Formula & Symmetry & System & Functional & Calculated E$_{g}$ [eV] \\
\hline
MgS & P6$_{3}$mc, #186 & - & HSE06@PBE & 4.38 \\
TiCo2Ni & P4/mmm & on the lattice of FeCo2Ni & optB88-vdW & 0.00 \\